clean monoclinic ZrO2(001) slab, surface Zr atom (bonded to 5 O, and to O of the adsorbate; 1.2 Å below the adsorbate-free surface's top heavy atom; one of 2 alike) beside reacted MoO2Cl2 (split into ClMoO2 (on O and Zr) and Cl (on Zr)), areal coverage of 0.93 per square nanometer by r²SCAN ΔSCF on r²SCAN+rVV10 geometries (remark: its lab check passed, but had no case like this; the surface is metastable, as it has a lower form; other products may be lower; less sure for a transition metal in a compound) → core-level Zr 3d5/2 binding-energy shift (relative to the substrate's own line) 0.03 eV, initial-state part of the Zr 3d5/2 shift (relative to the substrate's own line) -0.16 eV, final-state (screening) part of the Zr 3d5/2 shift (relative to the substrate's own line) 0.19 eV